Calculated properties

At the HSEsol level, MgTe₂O₅ (space group Pbcn, orthorhombic) shows a net moment of 0.00 μB/atom.
At the r2SCAN meta-GGA level, B5C2 (space group C2) shows a net moment of 0.00 μB/atom.